Calculated properties

Cu$_{5}$Sn (C2, #5) by DFT (PBEsol) → ρ 9.323 g/cm^3, ⟨d$_{NN}$⟩ 2.585 Å, a-axis length 7.949 Å, lattice parameter b 4.573 Å, lattice parameter c 5.053 Å, β (conventional cell) 122.2 degrees